Task: estimate the r²SCAN result for Cu₂CdSnS₂TeSe (P1).
Answer: highest phonon frequency at q = 0 for the cell used in the calculation 314.9 cm-1 and mixing energy relative to Cu₂CdSnS₂Se₂ and Cu₂CdSnS₂Te₂ in the C2 structure 5.859 meV atom⁻¹